{"formula": "CsErSiS4", "sg": "P2_12_12_1, #19", "experiment": "CsErSiS4 (phase not stated): density 4.085 g/cm³ (X-ray density, orthorhombic)", "xc": "r2SCAN+rVV10", "crystallographic density Dx [g/cc]": 4.16, "energy relative to competing phases [meV/atom]": -41}
{"formula": "LuNbN2", "sg": "P6_3/mmc, #194", "xc": "PBE", "volume per atom [A^3/atom]": 11.8}
{"formula": "Cs2Mg(CO3)2", "sg": "R-3m, #166", "xc": "HSE06+D3", "magnetic moment [μB/atom]": 0.00}
{"formula": "Nb Σ3(111) with C and Re", "xc": "Our DFT code (PBE)", "average segregation energy [eV per solute]": -0.230, "embrittling potency ΔE_emb [eV per solute]": -0.367, "dilation perpendicular to the boundary plane [angstrom]": 0.670}
{"formula": "Sr3Zr2O7", "sg": "I4/mmm, #139", "xc": "r²SCAN", "calculated E_gap [eV]": 3.79}
{"formula": "CuBr doped to 10^15.1 cm⁻³ with lithium and grown at 200 °C with the anion chemical potential a fraction 1 of the way from the anion-poor to the anion-rich limit", "xc": "VASP (PBEsol with hybrid band edges)", "log₁₀(p/cm⁻³)": 15.55, "acceptor ionization energy [eV]": 0.238, "log10(compensating charge concentration [cm^-3])": 19.28, "supersaturation of the dopant [eV]": -0.645}
{"formula": "BaSrPtTe", "sg": "F-43m, #216", "xc": "r2SCAN+rVV10", "ΔEf [eV/atom]": -1.22}
{"formula": "BaSbO2I", "sg": "P4/nmm, #129", "xc": "r2SCAN+rVV10", "calculated E_gap [eV]": 0.39}